Calculated properties

crystal	space group	theory	electronic density of states at the Fermi level N(EF) [per eV per atom]
IrPdIn2	P4/mmm	r2SCAN	0.22
Sr4YTi5O15	C2/m	r2SCAN+U	0.15